Simulation summary

underdense amorphous InGaZnO4 of density 4.75 g/cm³, Zn atom (bonded to 4 O; 3.67 Å from the defect) at interstitial H (charge -1; as a hydroxyl; nearest metals Zn at 2.5 Å, Zn at 2.5 Å, Zn at 3.2 Å, Ga at 3.6 Å and In at 3.6 Å) by r²SCAN (remark: such values missed their lab check; a learned potential made the glass; metals trap two of the electrons, and in HSE06 such forms are almost never as stable as charge +1; the sign means little, as η is near 1) -> C_Q(⁶⁷Zn) -25.6 MHz, quadrupole asymmetry parameter η 0.99